DFT results

cubic BaSrAgBi (space group F$\bar{4}$3m, #216), (110) face, 8.6 Å thick
functional: r²SCAN
ionization potential (IP): 2.90 eV

tetragonal Ta$_{3}$B$_{2}$ (space group P4/mbm, #127), (101) face, 4.3 Å thick
functional: PET-OMat-S (machine-learned potential)
surface energy: 3.40 J m⁻²

trigonal magnesium orthosilicate (space group P$\bar{3}$m1, #164), Pd replacing Si (PdSi), sublattice concentration 1/6
functional: PBEsol
substitutional energy: 9.29 eV

monoclinic Mn$_{3}$As (space group P2$_{1}$/m, #11)
functional: r²SCAN
remark: doubtful: the cells may be in different spin or electronic states, so their differences needn't come from the stated change
D(E) averaged from about 0.4 eV below to about 0.4 eV above E$_{F}$: 0.458 states/eV per atom
spin polarisation near the Fermi level: -7.53 %

cubic palladium silicide (space group Fm$\bar{3}$m, #225), (311) face, 11.9 Å thick
functional: r²SCAN
avg. NN distance r$_{NN}$: 2.403 Å
separation of the film's two opposite outermost atomic planes: 10.85 Å
minimum distance between any two atoms: 2.322 Å

hexagonal Ca$_{3}$RhIn$_{3}$Ge$_{2}$ (space group P$\bar{6}$2m, #189), (10$\bar{1}$0) face, 6.3 Å thick
functional: MACE-MPA-0 (machine-learned potential)
surface energy: 0.81 J m⁻²

tetragonal NbCuAl (space group I4mm, #107), neutral H in an interstitial position (H$_\text{i}$), supercell size: 27 atoms, reference: pure elements
functional: SevenNet-l3i5 (machine-learned potential)
E$_{f}$: -0.19 eV

tetragonal Mo$_{4}$Cr$_{3}$ (space group I4/mmm, #139), (100) face, 6.0 Å thick
functional: LDA
D(E) averaged from about 0.2 eV below to about 0.2 eV above E$_{F}$: 1.311 states/eV per atom

Rb3Na2AuSb2 (space group R-3m), (11-20) surface, 11.5 Å film
functional: r²SCAN
avg. NN distance r$_{NN}$: 3.053 Å
separation of the film's two opposite outermost atomic planes: 9.197 Å
minimum distance between any two atoms: 2.667 Å

cubic cesium lead tribromide
functional: HSE06
computed band-gap energy: 2.34 eV

tetragonal FeCo$_{4}$Ni$_{4}$ (space group I4/mmm, #139)
functional: PBEsol
transverse wave speed c$_{T}$ in a polycrystalline solid: 3.447 km s⁻¹
θ$_{D}$ from the mean sound velocity: 523.4 K

monoclinic Zr$_{8}$N$_{2}$O$_{3}$ (space group C2/m, #12)
functional: PBEsol
D(E) averaged from about 0.4 eV below to about 0.4 eV above E$_{F}$: 0.469 states/eV per atom